[r2SCAN meta-GGA] Mg4Ir in I4/m: quadrupole coupling size (Ir) = 89.5 MHz, highest NQR line (Ir) = 44.8 MHz
[r2SCAN meta-GGA] KIr(HF2)F4 in P1: quadrupole coupling size (Ir) = 310 MHz, highest NQR line (Ir) = 159 MHz, quadrupole coupling size (H) = 0.052 MHz
[r2SCAN meta-GGA] Ba3SrAm2Ir2O12 in P-4: quadrupole coupling size (Ir) = 75.3 MHz, highest NQR line (Ir) = 40.2 MHz
[r2SCAN meta-GGA] La4IrAu2 in C2/m: quadrupole coupling size (Au) = 339 MHz, highest NQR line (Au) = 178 MHz